First-principles data

| Crystal | Symmetry | System | Theory | Remark | Result | lab value |
|---|---|---|---|---|---|---|
| orthorhombic Sm2TiO5 | - | - | HSE06 | - | formation energy -3.54 eV/atom | - |
| Mn3Hf2N5 | R-3m, #166 | - | r2SCAN | - | cell volume per atom 11.1 Å^3/atom | - |
| Cs4In3AlTe8 | Cc | (010) surface | r2SCAN+rVV10 | - | surface energy per unit area 0.38 J/m2 | - |
| SrMgTe2 | P2/m, #10 | - | r2SCAN+rVV10 | - | formation energy -1.44 eV/atom | - |
| TiRu3O8 | Immm, #71 | - | r2SCAN | - | cell volume per atom 10.6 Å^3/atom | - |
| Ag12Te | P4/nmm | - | r2SCAN+rVV10 | - | shear modulus μ 23 GPa; Young modulus 65 GPa | - |
| Li2Ni2Ga3 | Cmmm, #65 | - | r2SCAN | - | formation energy -0.29 eV/atom | - |
| V5S8 | P2/m, #10 | - | r2SCAN | - | formation energy -1.15 eV/atom | - |
| WMo2S14 | P312 | - | HSE06+D3 | - | calculated Eg 2.39 eV | - |
| Ru2AlAs | P21, #4 | - | r2SCAN | - | cell volume per atom 14.2 Å^3/atom | - |
| LiMnSe2(10-10) surface | P-3m1, #164 | - | r2SCAN | - | surface energy per unit area 0.36 J/m2 | - |
| CaFeMoSb2(PO4)6(10-11) surface | R3, #146 | - | r2SCAN+U | - | surface energy per unit area 0.95 J/m2 | - |
| Tc3NiPd2 | Pmmn, #59 | - | r2SCAN | - | bulk modulus B 252 GPa | - |
| CaAl3BO7 | P21/c | - | HSE06 | - | cell volume per atom 11.3 Å^3/atom | - |
| MgSc4(SH)2S6 | Imm2 | - | r2SCAN | - | formation energy -1.69 eV/atom | - |
| BaAg | Cmcm | - | PBEsol | - | crystallographic density Dx 5.95 g cm⁻³; energy relative to competing phases 7 meV per atom; N(EF) 0.76 per eV per atom | BaAg (FeB type, Pnma): density = 5.68 g/cm³ (X-ray diffraction) |
| K2TaNbO6 | R3, #146 | - | HSE06 | - | magnetic moment per atom 0.00 μB per atom | - |
| CaGd2BeAl2Si2O12 | I41/acd | - | HSE06 | - | calculated lowest direct bandgap 5.37 eV; crystallographic density Dx 5.27 g cm⁻³; energy relative to competing phases 108 meV per atom | - |
| Na3Ga3W2O12 | Ia-3d, #230 | - | r2SCAN | - | crystallographic density Dx 5.82 g cm⁻³; energy relative to competing phases 34 meV per atom; cohesive energy Ec 5.30 eV/atom | - |
| InGa7O11F2 | C2/m | - | r2SCAN | - | formation energy -2.11 eV/atom | - |
| Sc2Ti11Mo8Pt3B24 | Pmmm | - | r2SCAN | - | cell volume per atom 10.4 Å^3/atom | - |
| C14 MgCo2 | P63/mmc | - | r2SCAN | - | cell volume per atom 13.2 Å^3/atom | - |
| Tl2RuO6 | P42/mnm, #136 | - | r2SCAN | - | formation energy -0.74 eV/atom | - |
| AlZrTaO6 | P321, #150 | - | r2SCAN | - | cell volume per atom 10.8 Å^3/atom | - |
| CuScW2O8 | C2/c | (010) surface | r2SCAN | - | surface energy per unit area 0.61 J/m2 | - |
| MgZn3 | P63/mmc, #194 | - | r2SCAN+rVV10 | - | bulk modulus B 73 GPa | - |
| fluor-topaz (Al2SiO4F2) | - | (010) surface plane | r2SCAN | - | valence band maximum below the vacuum level 9.74 eV | - |
| PtAlSi(110) surface | F-43m, #216 | - | r2SCAN | - | work function 4.81 eV | - |
| Mg2Cu | Fddd, #70 | slab: large | r2SCAN | −0.15 eV and −0.48 eV on other faces | r2SCAN adsorption energy of Cl relative to that of OH -0.17 eV | - |
| Ti4Be2C5(0001) surface | P-3m1, #164 | - | r2SCAN | - | work function 3.99 eV | - |
| B2SeS | R3m, #160 | - | HSEsol | - | calculated lowest direct bandgap 4.17 eV; calculated Eg^SOC 3.04 eV; crystallographic density Dx 3.56 g cm⁻³; energy relative to competing phases 43 meV per atom | - |
| Tb7Cu3Te12 | P1 | - | r2SCAN+rVV10 | 4f moments left out | magnetic moment per atom 0.00 μB per atom | - |